Br1 Cl1 Hg2 P1 (C2/m, no. 12), Br vacancy by hybrid DFT (HSE06) => E(−/+) - E<sub>VBM</sub> 2.00 eV, E<sub>CBM</sub> - E(−/+) 0.14 eV
PbTi2O6 (C2/m), Tb on Pb's site by r2SCAN with HSE06 band edges (remark: further charges may be stable) => unpaired electron count excluding 4f shells at charge +2 1, unpaired electron count excluding 4f shells at charge -1 0.00